{"compound": "rock-salt YAs", "space_group": "Fm-3m", "system": "(001) surface, 14.6 Å film", "method": "PBEsol", "work function [eV]": 4.3}